{"formula": "2H-aluminum nitride", "case": "Zr–vacancy defect pair (Zr_Al–v_N), charge -1, spin 1/2, about Cs symmetry, nucleus: Al with 3 N at 1.91 to 1.95 Å, 2.75 Å from the atom with the most spin", "xc": "PBEsol on HSE06 geometries", "remark": "the isotropic part lacks core polarization", "isotropic ²⁷Al hyperfine coupling a [MHz]": -28.6, "axial ²⁷Al hyperfine coupling b (A∥ = a + 2b) [MHz]": -2.11}
{"formula": "alpha-aluminum oxide", "sg": "R-3c", "case": "Pd substitutional on Al (Pd_Al), charge -1, spin 1, about C3 symmetry, nucleus: Al with 6 O at 1.79 to 2.01 Å, 3.22 Å from the atom with the most spin, mean of 3 alike", "xc": "r²SCAN on HSE06 geometries", "remark": "the isotropic part lacks core polarization", "isotropic ²⁷Al hyperfine coupling a [MHz]": -1.77, "axial ²⁷Al hyperfine coupling b (A∥ = a + 2b) [MHz]": 0.43}